DFT results

Crystal  System  Theory  Remark  Core-level Zr 3d5/2 binding energy (from the vacuum level of the adsorbate-free surface, calibrated to one measured line) [eV]
hydroxylated monoclinic ZrO2(-111), with 4.5 bridging OH per nm²  surface Zr atom (bonded to 6 O, and to O of the adsorbate; 1.6 Å below the adsorbate-free surface's top heavy atom) beside intact adsorbed butanal, coverage 0.75 per nm²  HSE06 ΔSCF on r²SCAN+rVV10 geometries  its lab check passed, but had no case like this; its calibration, in a metal, may not carry over; a bond of the surface opens; less sure for a transition metal in a compound  186.06